## SnNbGe2 (P-4m2)
MACE-MPA-0 (machine-learned potential) results
formation energy: 0.47 eV per atom

## LaScAl2O6 (R32)
GGA-PBE results
formation energy: -3.20 eV per atom

## Pt6PbSi2 (P-6)
PET-OMat-S (machine-learned potential) results
formation energy: -0.40 eV per atom

## ZrCo2H4 (I4_1/a)
MACE-MPA-0 (machine-learned potential) results
formation energy: -0.27 eV per atom

## Ta3GeS4O (P-6m2)
SCAN results
remark: doubtful: it includes the strain energy of another functional's geometry
formation energy: -0.48 eV per atom

## WC-type MoN (P-6m2)
optB88-vdW results
remark: doubtful: it includes the strain energy of another functional's geometry
formation energy: -0.51 eV per atom
measured: MoN (phase not stated): formation enthalpy = -70 kJ/mol

## Rb2AuMnCl6 (P-3m1)
GGA-PBEsol results
remark: doubtful: it includes the strain energy of another functional's geometry
formation energy: -1.18 eV per atom

## CoB12C2 (R-3m)
GGA-PBE results
formation energy: 0.08 eV per atom

## CuPt-ordered Ga0.5Al0.5As
LDA results
remark: doubtful: it includes the strain energy of another functional's geometry
formation energy: -0.39 eV per atom

## Ti2HfMoSi4 (Pmm2)
GGA-PBE results
formation energy: -0.38 eV per atom

## LaAlSi2O7 (C2)
MACE-MPA-0+D3(BJ) (machine-learned potential) results
formation energy: -3.23 eV per atom

## ScAlO3 (Cm)
GGA-PBEsol results
formation energy: -3.26 eV per atom

## Ti3WSi4 (Pmmm)
RPBE results
remark: doubtful: it includes the strain energy of another functional's geometry
formation energy: -0.32 eV per atom

## antiperovskite Mn3GaC (Pm-3m)
PET-OMat-S (machine-learned potential) results
formation energy: -0.18 eV per atom

## AuAgPdSn (P3m1)
GGA-PBEsol results
formation energy: 0.08 eV per atom

## GeSb2SeTe3 (R3m)
optB88-vdW results
remark: doubtful: it includes the strain energy of another functional's geometry
formation energy: -0.15 eV per atom

## Mo2RuN3 (Cmc21)
GGA-PBEsol results
formation energy: -0.27 eV per atom

## Nb3CO2 (P-3m1)
MACE-MPA-0 (machine-learned potential) results
formation energy: -1.28 eV per atom

## TiCoSi (Pnma)
rVV10 results
formation energy: -0.73 eV per atom

## Fe3Rh (Fm-3m)
r2SCAN+rVV10 results
remark: doubtful: it includes the strain energy of another functional's geometry
formation energy: -0.13 eV per atom

## K2NiF4-type Ba2PbO4
LDA results
remark: doubtful: it includes the strain energy of another functional's geometry
formation energy: -2.39 eV per atom

## InSb
PET-OMat-S (machine-learned potential) results
formation energy: -0.11 eV per atom
measured: formation enthalpy = -30.5 kJ/mol, or -0.158 eV/atom (298.15 K)

## LaRhSn3 (I4mm)
GGA-PBEsol results
formation energy: -0.70 eV per atom

## Zr2Ni2GeSi3 (Pm)
GGA-PBE results
formation energy: -0.41 eV per atom

## NiFe2 (C2/m)
GGA-PBEsol results
formation energy: 0.05 eV per atom

## In2Ga5P2Sb5 (Cm)
r²SCAN results
remark: doubtful: it includes the strain energy of another functional's geometry
formation energy: -0.25 eV per atom

## MgPb3Zn2Te6 (P3m1)
LDA results
remark: doubtful: it includes the strain energy of another functional's geometry
formation energy: -0.28 eV per atom

## SrZrCu4Si4 (P4mm)
GGA-PBE results
formation energy: -0.33 eV per atom

## Mo2WSe9 (P-3m1)
GGA-PBEsol results
formation energy: 0.20 eV per atom

## In2As4N3Sb3 (P3m1)
r2SCAN+SOC results
remark: doubtful: it includes the strain energy of another functional's geometry
formation energy: 0.45 eV per atom

## tetragonal SiS2
LDA results
remark: doubtful: it includes the strain energy of another functional's geometry
formation energy: -0.75 eV per atom
measured: SiS2 (Ibam): formation enthalpy = -250.6 kJ/mol (298 K)

## Pd2CuSn (Pmm2)
GGA-PBEsol results
formation energy: -0.37 eV per atom